## Mg₂Al₃InTe₈ (Pm)
PET-OMAD-S (machine-learned potential) results
bulk modulus: 28 GPa

## La3Au4Sn2 (C2/m), (010) surface, 4.7 Å film
HSE03 results
remark: doubtful: it includes the strain energy of another functional's geometry
surface energy: 0.99 J/m²

## In₂Ga₃Sb₅ (I4̄m2), neutral vacant In site, 30-atom simulation cell, with respect to the elemental phases
PBEsol results
formation energy: 1.87 eV

## Pd₄Au₃Al (I4/mmm), (100) face, t_film = 10.2 Å
r²SCAN results
work function: 5.05 eV

## ZrCoC (P6̄2m)
SevenNet-0 (machine-learned potential) results
remark: without LO-TO splitting
highest zone-center phonon: 373 cm⁻¹

## ScTa2Ru (Immm), (010) surface, 9.0 Å film
LDA results
calculated band gap: 0.00 eV

## Sr₂Ru₃O₈ (C2/m)
HSE06 results
largest spin moment on one atom: 1.393 μB

## Mg₂CrCo₃S₈ (R3̄m), neutral Cr on the Co site, 28-atom simulation cell, with respect to the elemental phases
MS-B86bl results
remark: not the ground state; doubtful: it includes the strain energy of another functional's geometry
formation energy: -1.01 eV

## Ga₆NP₅ (P3m1)
SG4 results
calculated gap between filled and empty levels: 0.000 eV

## SrYF₅ (C2/c), Cd-on-Y substitution, 1 out of 4
HSE06 results
substitution energy: 11.37 eV

## CoSeS (P3m1), atomically thin sheet, 3-layer
LDA (VWN) results
calculated band gap: 0.00 eV

## double perovskite Sr2AlTaO6 (Fm-3m)
RS-DDH results
calculated widest gap near the Fermi level: 5.694 eV
calculated gap between filled and empty levels: 5.694 eV

## Y₃AuZn₂ (P3̄m1)
PBEsol results
remark: without LO-TO splitting
highest zone-center phonon: 164 cm⁻¹

## TiNbMoGa (P4mm), Ge-on-Ga substitution, 1 out of 8
HSE06 results
substitution energy: -0.13 eV

## SrMnRhGe₂, (100)-oriented slab, approx. thickness 8 Å, Ti instead of the outermost Mn
r²SCAN results
calculated band gap: 0.00 eV

## FrZnI₃ (Cmc2₁)
r²SCAN results
lattice constant a: 8.513 Å
lattice constant b: 15.09 Å
lattice constant c: 7.064 Å
density: 4.897 g/cm³
mean distance to the nearest neighbour: 2.889 Å
shortest distance between two atoms: 2.585 Å

## BaSrPtSi (R3m), (11-20) surface, 4.3 Å film
r²SCAN results
calculated band gap: 0.00 eV

## Ti5Fe4Ga (P4/mmm)
r²SCAN results
formation energy: -0.26 eV per atom

## Ba₂Sr₂Zn (I4/mmm), (101) face, t_film = 12.1 Å
PBEsol results
density of states within about 0.2 eV of the Fermi level: 1.559 states/eV per atom

## MgTi₂C (P6₃/mmc), (101̄0) face, t_film = 13.3 Å
HSE06 results
remark: doubtful: it includes the strain energy of another functional's geometry
surface energy: 2.22 J/m²

## Hg₂STe (P4̄m2), Sb-on-Te substitution, 1 out of 8
HSE06 results
remark: doubtful: it includes the strain energy of another functional's geometry
substitution energy: 1.37 eV

## Cd4HgS4Te (Imm2), (100) surface, 8.5 Å film
HSE06 results
mean distance to the nearest neighbour: 2.525 Å
distance between the film's outermost nuclei: 7.021 Å
shortest distance between two atoms: 2.478 Å

## Sn₅BiSe₆ (C2/m), In-on-Sn substitution (site 3 of 3), 1 out of 20
HSE06 results
remark: doubtful: it includes the strain energy of another functional's geometry
substitution energy: -0.73 eV

## BaAuIn₃ (I4mm), (100) face, t_film = 9.5 Å
r2SCAN+D3(BJ) results
density of states within about 0.2 eV of the Fermi level: 0.568 states/eV per atom